Calculated properties

| Compound | Case | Method | Remark | Result |
|---|---|---|---|---|
| aqueous Si-O scission with HF2⁻ as the etching species (SiF3-OSi(OH)3 cluster for SiO2) | 1 M etchant, 3 more waters treated explicitly, associative channel | LC-ωPBE-D3(BJ)/SMD//B3LYP-D4 | this method missed its lab check | ΔG_RC relative to isolated reactants (T = 25 °C) 6.0 kJ mol⁻¹; first transition-state free energy with respect to infinitely separated reactants (silicon–fluorine bond formation and hydrogen transfer, 25 °C) 15.4 kJ mol⁻¹; ΔG(INT1, adduct) at 25 °C relative to separated reactants -29.8 kJ mol⁻¹; ΔG‡ of TS2 (Si–F bond making with H transfer, 25 °C) measured from the separated reactants 0.4 kJ mol⁻¹; Gibbs free energy of the second intermediate (adduct) relative to the separated reactants at 25 °C -22.8 kJ mol⁻¹; Gibbs free energy change for forming the third intermediate (adduct) from the isolated reactants at 25 °C -38.2 kJ mol⁻¹ |
| the aqueous cleavage of the Si-N bond of Si(NH2)3-NHBH2 (a cluster model of SiBN) by HF with H3O⁺ | 3 further explicit waters, etchant at 1 mol/L, its parts already together, associative path | ωB97M-V/SMD//B3LYP-D4 | this method missed its lab check | ΔG_RC relative to isolated reactants (T = 25 °C) -26.1 kJ mol⁻¹; ΔG of TS1 for Si-O bond formation at 25 °C with respect to the separate reactants -20.7 kJ mol⁻¹; ΔG(INT1, adduct) at 25 °C relative to separated reactants -43.5 kJ mol⁻¹; Gibbs free energy of the second intermediate (adduct) relative to the separated reactants at 25 °C -93.6 kJ mol⁻¹; free energy of the third transition state (2 hydrogen transfers) relative to the isolated reactants at 25 °C -70.4 kJ mol⁻¹; Gibbs free energy change for forming the third intermediate (adduct) from the isolated reactants at 25 °C -94.0 kJ mol⁻¹ |
| Si-O bond scission in Si(CH3)(OH)2-OSiH3 (low-k OSG cluster model) by aqueous HF in the presence of H3PO4 | associative reaction path, 1 M etchant as a preformed complex, 3 added explicit waters | LC-ωPBE-D3(BJ)/SMD//B3LYP-D4 | this method missed its lab check | ΔG_RC relative to isolated reactants (T = 25 °C) 26.8 kJ mol⁻¹; first transition-state free energy with respect to infinitely separated reactants (silicon–fluorine bond formation and hydrogen transfer, 25 °C) 69.1 kJ mol⁻¹; ΔG(INT1, adduct) at 25 °C relative to separated reactants 51.8 kJ mol⁻¹; Gibbs free energy of the second intermediate (adduct) relative to the separated reactants at 25 °C 58.4 kJ mol⁻¹; ΔG of the product complex vs. separated reactants (25 °C) 20.9 kJ mol⁻¹ |
| aqueous cleavage of the Ge-O bond of Ge(OH)3-OSiH3 (a cluster model of SiGe's oxide) by HF2⁻ with NH4⁺ | associative reaction path, 1 M etchant as a preformed complex, 3 added explicit waters | r2SCAN-D4/SMD//B3LYP-D4 | this method missed its lab check | ΔG_RC relative to isolated reactants (T = 25 °C) 7.1 kJ mol⁻¹; ΔG of TS1 for Ge-F bond formation at 25 °C with respect to the separate reactants 24.1 kJ mol⁻¹; ΔG(INT1, adduct) at 25 °C relative to separated reactants -0.9 kJ mol⁻¹; Gibbs free energy of the second intermediate (adduct) relative to the separated reactants at 25 °C 10.3 kJ mol⁻¹; ΔG of the product complex vs. separated reactants (25 °C) -13.2 kJ mol⁻¹ |
| H3PO4-aided aqueous reaction of water with the SiCN model cluster Si(NH2)3-NHCH3 that breaks the Si–N bond | 1 M etchant, 3 more waters treated explicitly, associative channel | ωB97M-V/C-PCM//B3LYP-D4 | this method missed its lab check | ΔG_RC relative to isolated reactants (T = 25 °C) -18.8 kJ mol⁻¹; ΔG of TS1 for Si-O bond formation at 25 °C with respect to the separate reactants 14.1 kJ mol⁻¹; ΔG(INT1, adduct) at 25 °C relative to separated reactants -12.9 kJ mol⁻¹; free energy of the second transition state (2 hydrogen transfers) with respect to the isolated reactants at 25 °C -2.9 kJ mol⁻¹; Gibbs free energy of the second intermediate (adduct) relative to the separated reactants at 25 °C -71.8 kJ mol⁻¹; ΔG(TS3, Si–N cleavage) vs. separated reactants at 25 °C -33.8 kJ mol⁻¹ |
| H3O⁺-assisted cleavage of the Si–N bond of Si(NH2)2(OH)-NHSiH3 (a Si3N4 model cluster) by H3PO4 in water | associative reaction path, 1 M etchant as a preformed complex, 3 added explicit waters | r2SCAN-D4/SMD//B3LYP-D4 | this method missed its lab check | ΔG_RC relative to isolated reactants (T = 25 °C) -39.6 kJ mol⁻¹; ΔG of TS1 for Si-O bond formation at 25 °C with respect to the separate reactants -35.2 kJ mol⁻¹; ΔG(INT1, adduct) at 25 °C relative to separated reactants -100.5 kJ mol⁻¹; ΔG‡(TS2, H transfer) measured from the separated reactants at 25 °C -60.8 kJ mol⁻¹; Gibbs free energy of the second intermediate (adduct) relative to the separated reactants at 25 °C -72.9 kJ mol⁻¹; ΔG‡ for H transfer via TS3 measured from the separated reactants at 25 °C -65.4 kJ mol⁻¹ |
| aqueous reaction between HF and Si(OH)3-C(SiH3)3 (a cluster analogue of SiC or SiCO) that breaks the Si–C linkage | 1 M etchant, 3 more waters treated explicitly, associative channel | r2SCAN-D4/SMD//B3LYP-D4 | this method missed its lab check | ΔG_RC relative to isolated reactants (T = 25 °C) 11.6 kJ mol⁻¹; ΔG of TS1 for Si-F bond formation at 25 °C with respect to the separate reactants 66.4 kJ mol⁻¹; ΔG(INT1, adduct) at 25 °C relative to separated reactants 35.0 kJ mol⁻¹; G_rel of intermediate 2 after bond scission and attachment of a new group to the center (25 °C, reference: separated reactants) 75.8 kJ mol⁻¹; free energy of the third transition state (3 hydrogen transfers) relative to the isolated reactants at 25 °C 84.6 kJ mol⁻¹; ΔG of the product complex vs. separated reactants (25 °C) -79.0 kJ mol⁻¹ |
| breaking of the gallium–oxygen bond by H3PO4 in water in the Ga(OH)2(H2O)–OZn(OH)(H2O)2 cluster model of indium, gallium, zinc or tin oxide (for example IGZO or ITO) | explicit solvation by 3 further H2O, 1 mol dm⁻³ etchant, mechanism in which the metal first coordinates the new ligand | r2SCAN-D4/SMD//B3LYP-D4 | this method missed its lab check; includes the metal's uptake of water; the metal may hold too few waters; forms with a further bridge, which can be much lower, were left out | ΔG_RC relative to isolated reactants (T = 25 °C) -47.6 kJ mol⁻¹; ΔG of TS1 for Ga-O bond formation at 25 °C with respect to the separate reactants -23.2 kJ mol⁻¹; ΔG of the intermediate vs. separated reactants (bond intact, new ligand other than H2O on the metal, 25 °C) -57.2 kJ mol⁻¹; ΔG_TS2 relative to the free reactants (Ga-O breaking, T = 25 °C) -15.3 kJ mol⁻¹; ΔG of the product complex vs. separated reactants (25 °C) -57.2 kJ mol⁻¹ |